Within DFT-PBEsol, Ti substituting for Sb (3-fold site) in a sheet of Sb2S3 (1 in 12) is found to have a lattice constant a of 3.779 Å, a lattice constant b of 13.79 Å, a height between the outermost atoms of 6.652 Å, a mean distance from the doped site to its 3 nearest neighbours of 2.299 Å and a change in area per atom of -0.556 %. Within DFT-PBE, a substitutional Li impurity at the Cd site (LiCd) in ordered Cd<sub>0.5</sub>Zn<sub>0.5</sub>Te [P3m1] (11.1% Li doping, -0.5% biaxial strain in the (0001) plane) is found to have a lattice constant a of 4.474 Å, a lattice constant c of 7.474 Å, a mean distance from the doped site to its 4 nearest neighbours of 2.710 Å and a change in volume per atom of -0.380 %. Si<sub>8</sub>C<sub>7</sub>Ge [Pm] was studied in DFT-PBE, where its lattice constant a equals 7.657 Å, its lattice constant b equals 3.151 Å and its lattice constant c equals 7.666 Å. cubic indium nitride was studied in DFT-PBE, where its lattice constant a equals 5.052 Å, its density equals 6.637 g/cm³, its mean distance to the nearest neighbour equals 2.187 Å and its shortest distance between two atoms equals 2.187 Å. Experimentally, InN (F-43m) has a = 4.98 Å (cubic, 300 K) and a density of 6.97 g/cm³ (cubic, X-ray). Within DFT-PBEsol, a substitutional Si impurity at the In site (SiIn) in IGZO [R3m] (substitution level 1/4) is found to have a lattice constant a of 3.273 Å, a lattice constant c of 25.66 Å, a mean distance from the doped site to its 6 nearest neighbours of 1.862 Å and a change in volume per atom of -3.187 %. A substitutional As impurity at the Te site (AsTe) in cinnabar-phase cadmium telluride (substitution level 1/12) was studied in DFT-PBE, where its lattice constant a equals 4.610 Å, its lattice constant c equals 10.29 Å, its mean distance from the doped site to its 4 nearest neighbours equals 2.644 Å and its change in volume per atom equals -1.956 %. PbZnSeTe [R3m] was studied in PBE+D3(BJ), where its lattice constant a equals 4.269 Å and its lattice constant c equals 23.90 Å. Within DFT-PBEsol, a substitutional Sb impurity at the W site (SbW) in a sheet of WSeTe (substitution level 1/12) is found to have a lattice constant a of 3.447 Å, a height between the outermost atoms of 3.551 Å, a mean distance from the doped site to its 6 nearest neighbours of 2.823 Å and a change in area per atom of 3.881 %. A substitutional Ta impurity at the Ti site (TaTi) in TiPtSi (titanium platinum silicide) [I-4m2] ((001) biaxial strain ε<sub>∥</sub> = -0.8% (ordered-cell indexing), 25% Ta) was studied in DFT-PBE, where its lattice constant a equals 4.138 Å, its lattice constant c equals 6.018 Å, its mean distance from the doped site to its 4 nearest neighbours equals 2.568 Å and its change in volume per atom equals 1.129 %. A substitutional P impurity at the As site (PAs) (site 2 of 2) in titanium arsenide [P6<sub>3</sub>/mmc] (substitution level 1/16) was studied in DFT-PBE, where its lattice constant a equals 3.645 Å, its lattice constant c equals 12.06 Å, its mean distance from the doped site to its 6 nearest neighbours equals 2.563 Å and its change in volume per atom equals -0.638 %. A substitutional Cl impurity at the S site (Cl<sub>S</sub>) in MoVS<sub>2</sub>Te<sub>2</sub> [P-6m2] (doped with 12.5% chlorine) was studied in PBE+D3(BJ), where its lattice constant a equals 3.294 Å, its lattice constant c equals 12.89 Å, its mean distance from the doped site to its 3 nearest neighbours equals 2.525 Å and its change in volume per atom equals 1.085 %. Hg substituting for Na in nitratine (NaNO3) [R-3c] (1 in 8) was studied in DFT-PBE, where its lattice constant a equals 5.208 Å, its lattice constant c equals 17.38 Å, its mean distance from the doped site to its 6 nearest neighbours equals 2.661 Å and its change in volume per atom equals 3.889 %. Within PBE+D3(BJ), a substitutional P impurity at the S site (PS) in tungsten sulfoselenide [P-6m2] (substitution level 1/8) is found to have a lattice constant a of 3.226 Å, a lattice constant c of 12.28 Å, a mean distance from the doped site to its 3 nearest neighbours of 2.430 Å and a change in volume per atom of -0.787 %. ordered Ge<sub>0.5</sub>Si<sub>0.5</sub>O<sub>2</sub> [I4<sub>1</sub>md] was studied in DFT-PBEsol, where its lattice constant a equals 6.096 Å and its lattice constant c equals 5.576 Å. Within DFT-PBEsol, a substitutional Ga impurity at the Al site (GaAl) (next to 8 Al and 4 Cu) in Cu-Al compound CuAl<sub>3</sub> [C2/m] (doped with 3.33% gallium) is found to have a lattice constant a of 9.078 Å, a lattice constant b of 2.784 Å, a lattice constant c of 4.761 Å, a mean distance from the doped site to its 12 nearest neighbours of 2.787 Å and a change in volume per atom of -0.051 %. A substitutional N impurity at the O site (NO) (4-fold site) in sodium metasilicate [Cmc2<sub>1</sub>] (substitution level 1/18) was studied in DFT (LDA), where its lattice constant a equals 10.38 Å, its lattice constant b equals 5.999 Å, its lattice constant c equals 4.784 Å, its mean distance from the doped site to its 2 nearest neighbours equals 1.709 Å and its change in volume per atom equals 0.882 %.